Calculated properties

compound  theory  remark  thermochemical threshold at 0 K [eV]
gas-phase dissociative electron attachment e⁻ + LaH(NEtMe)2 → LaH(NEtMe)⁻ + NEtMe  r2SCAN-D4//ωB97X-D3(BJ)  not checked against measurements  2.81